Compound, Symmetry, Method, Remark, Maximum local magnetic moment [Bohr magnetons], μ0M [T], Energy of the lowest non-ferromagnetic order relative to the ferromagnetic state [meV per magnetic atom]
barium cerium niobate, #12, r2SCAN+U, the magnetic order is undecided, 0.93, 0.07, 0.0